Computed values

Task: estimate the hybrid DFT (HSE06) result for a random alloy of Mo0.5W0.5Se2 in P63/mmc.
Answer: energy gap E$_{g}$ (VBM → CB at K) 1.62 eV

Task: estimate the hybrid DFT (HSE06) result for a random mixed crystal of ZrTe$_{1.5}$Se$_{1.5}$ in P2$_{1}$/m, No. 11.
Answer: band gap from the valence band maximum to the conduction band edge near k = (0.5, 0, −0.4) 0.33 eV, band gap from the valence band maximum to the conduction band edge near k = (0.49, 0.31, −0.32) 0.38 eV, E$_{g}$ to the CB edge at the BZ-boundary k-point (0.5, 0.5, 0) 0.50 eV, E$_{g}$ to the CB edge at the BZ-boundary k-point (0, 0, 0.5) 0.66 eV and band gap from the valence band maximum to the conduction band edge near k = (0.11, 0, −0.3) 0.74 eV